| Compound | Space group | Theory | Result |
|---|---|---|---|
| Cs3K3CdCl8 | R-3m | r2SCAN+rVV10 | electrons per atom (filled shells, Cs 5p) 6.0; band centre from the valence band top (filled shells, Cs 5p) -6.07 eV; electrons per atom (filled shells, K 3p) 6.0; band centre from the valence band top (filled shells, K 3p) -10.98 eV; electrons per atom (filled shells, Cd 4d) 10; band centre from the valence band top (filled shells, Cd 4d) -5.96 eV |
| HfRu5Al4 | P4/mmm | r2SCAN meta-GGA | states at the Fermi level per eV per atom of its element (Hf 5d) 0.26; states at the Fermi level per eV per atom of its element (Ru 4d) 1.10; states at the Fermi level per eV per atom of its element (Al 3p) 0.19 |